Simulation summary

LAK on r2SCAN geometries gives a Ga atom (neighbours O at 1.82, 1.85 and 1.88 Å; H at 1.57 Å; nearest metal Ga at 2.98 Å; 1.57 Å from the defect) at interstitial H (charge -1; as H on metal; nearest metals Ga at 1.6 Å, Ga at 2.3 Å, In at 2.5 Å, Ga at 3.0 Å and Ga at 3.2 Å) in amorphous InGaZnO4 quenched at 270 K/ps (remark: such values missed their lab check; a learned potential made the glass; usually not the lowest form at this charge) a ⁷¹Ga C_Q of -15.0 MHz and an asymmetry parameter η of the electric field gradient tensor of 0.36.